Computed values

Formula & System & Theory & Remark & Quadrupole coupling C_Q of ⁶⁷Zn [MHz] & Field-gradient asymmetry η \\
\hline
a-InGaZnO4 cooled at a rate of 3 × 10¹² K/s & Zn atom (bonded to 4 O; 2.87 Å from the defect) at an O vacancy holding two H (charge 0; as two H on metals; the missing O was bonded to 2 In and 1 Zn; nearest metals In at 2.0 Å, In at 2.1 Å, Zn at 2.2 Å, Ga at 2.9 Å and Zn at 3.3 Å) & r2SCAN & such values missed their lab check; a learned potential made the glass; the sign means little, as η is near 1 & 29.1 & 0.94 \\